DFT results

zinc blende Ge0.5Si0.5 [#216], Ta_Ge / hybrid DFT (HSE06) / nearest-neighbour Ta–Si distance, charge state +1 2.46 Å / off-center distance of the Ta dopant, charge state +1 0.81 Å / nearest-neighbour Ta–Si distance, charge state 0 2.47 Å / off-center distance of the Ta dopant, charge state 0 0.18 Å / nearest-neighbour Ta–Si distance, charge state -1 2.45 Å / off-center distance of the Ta dopant, charge state -1 0.07 Å